We ran ωB97M-V/SMD//B3LYP-D4 with 12 explicit outer waters on the aqueous [VOF₂(H₂O)₃]/[VF₂(OH)₂(H₂O)₂]⁻ redox couple (remark: the method's mean absolute error on like measurements is 0.19 V) and found that its E⁰ vs. standard hydrogen electrode is 0.16 V.